Computed values

We ran HSE06 hybrid DFT on MgCu3B [#221] and found that its computed band gap Eg is 0.00 eV.
We ran rev-vdW-DF2 on BaAsF [#63] ((001) in-plane biaxial strain of -2%) and found that its computed band gap Eg is 0.00 eV.
When RuRhPtAl3 [#38] ((001) in-plane biaxial strain of -1.5%) is calculated with r2SCAN+SOC, the computed band gap Eg is 0.00 eV.
When BaN3Cl [#11] is calculated with B3LYP+SOC, the computed band gap Eg is 5.76 eV.
We ran GW (G₀W₀@r2SCAN) on Al3NAs2 [#119] ((001) in-plane biaxial strain of +1.5%) and found that its computed band gap Eg is 1.40 eV.
We ran HSE06 hybrid DFT on Rh5Ni [#123] (at 4 GPa) and found that its computed band gap Eg is 0.00 eV.
We ran HSE06 hybrid DFT on MgCdZnTeSe2 [#6] and found that its computed band gap Eg is 1.98 eV.
We ran TPSSh on RbKAu2SeS [#38] (ε_biax = +1% in the (001) plane, all other strains zero) and found that its computed band gap Eg is 2.67 eV.
When LaAuCuGa [#160] is calculated with HSE06 hybrid DFT, the computed band gap Eg is 0.00 eV.
We ran HSE06 hybrid DFT on AlSb [F-43m] (-2% uniaxial strain along [111]) and found that its computed band gap Eg is 1.60 eV. Measurements on unstrained AlSb (sphalerite, F-43m) find a band gap of 1.6 eV (298 K).
When Cd4SeTe3 [Pm] (-1.5% biaxial strain in the (001) plane, other dimensions held) is calculated with TPSSh, the computed band gap Eg is 1.30 eV.
When RuPt [#221] is calculated with PBEsol+DMFT, the computed band gap Eg is 0.00 eV.
When Hg8SeTe7 [P-4m2] is calculated with HSE06 hybrid DFT, the computed band gap Eg is 0.00 eV.
We ran DD-RSH-CAM on Mg2CdZn2S5 [#119] (ε_biax = +3% in the (001) plane, all other strains zero) and found that its computed band gap Eg is 3.85 eV.
We ran PBEsol+DMFT on HfFe2Pd9 [#164] (remark: not the ground state) and found that its computed band gap Eg is 0.00 eV.
We ran DFT-LDA on K4AuBr2Cl [P2/m] and found that its computed band gap Eg is 3.19 eV.
We ran DFT-LDA on SrAuAl3 [#107] and found that its computed band gap Eg is 0.00 eV.
We ran HSE06 hybrid DFT on ScCuSeTe [#166] and found that its computed band gap Eg is 1.37 eV.
We ran TASK on Al8NP7 [#115] and found that its computed band gap Eg is 1.79 eV.
We ran DFT-LDA on Fe2CoSi [#12] and found that its computed band gap Eg is 0.00 eV.
When AgNi5 [#65] is calculated with vdW-DF-cx, the computed band gap Eg is 0.00 eV.
When half-Heusler TiPtGe (at 3 GPa) is calculated with ωB97X, the computed band gap Eg is 5.72 eV.
When TiTa2Mo [#216] is calculated with AM05, the computed band gap Eg is 0.00 eV.
When SnGeSi6 [Pmm2] (at 1 GPa) is calculated with ωB97X, the computed band gap Eg is 5.13 eV.